Calculated properties

1. Nb2Mn3Rh (P6_3/mmc): GGA-PBEsol formation energy -0.27 eV/atom
2. SrZn2Sn2 (P2_1/m): DFT-LDA (remark: doubtful: it includes the strain energy of another functional's geometry) formation energy -0.38 eV/atom
3. Hf2ZrVN4 (Pmmm): r²SCAN formation energy -1.75 eV/atom
4. Zn2Hg2SSe2Te (Amm2): GGA-PBEsol formation energy -0.36 eV/atom
5. ScCrO4 (I4_1/amd), input structure in space group I41/amd: r²SCAN formation energy -2.67 eV/atom
6. BeCu2GeTe4 (I-4): r²SCAN formation energy -0.21 eV/atom
7. PtCo2CuAl4 (R-3m): PET-OMat-S (machine-learned potential) formation energy -0.57 eV/atom
8. Lu3O4I (P4/mmm): SCAN formation energy -3.40 eV/atom
9. YPtSiGe (Cm): MACE-MPA-0 (machine-learned potential) formation energy -0.88 eV/atom
10. Zr5Tl (Amm2): RPA@r²SCAN formation energy -0.02 eV/atom
11. In3Ga4P6As (R3m): r²SCAN formation energy -0.41 eV/atom
12. Ba3InO (Pm-3m): DFT-LDA formation energy -1.37 eV/atom
13. Fe3Co3PdNi5 (Pmm2): AM05 (remark: doubtful: it includes the strain energy of another functional's geometry) formation energy -0.02 eV/atom
14. TiWIr6 (P-6m2): HSE formation energy -0.68 eV/atom
15. Nb3Ru6Ti2Al (Immm): rev-vdW-DF2 (remark: doubtful: it includes the strain energy of another functional's geometry) formation energy -0.51 eV/atom
16. KScS2 (P6_3/mmc): GGA-PBEsol formation energy -1.80 eV/atom